When a ruthenium ditelluride (111)/aluminum carbide (0001) stack is calculated with r2SCAN+rVV10, the separation work is 0.57 J/m², the d_min (film–substrate) is 2.85 angstrom and the interface dipole potential step ΔV is 0.89 eV.